Simulation summary

rev-vdW-DF2 run on RhCl on Al/Rh-terminated RhAl(110) finished: nearest surface Al distance from adsorbate Rh = 2.33 Å, shortest bond between an Rh atom of the adsorbate and an Rh atom of the surface = 2.70 Å, nearest surface Rh distance from adsorbate Cl = 2.52 Å, Rh–Cl bond distance in the adsorbate = 2.38 Å